Calculated properties

According to OFR2, Hf2Ir2Co2InGa in P-4m2 (-2% biaxial strain in the (001) plane) has a density of states within about 0.2 eV of the Fermi energy of 0.681 states/eV per atom.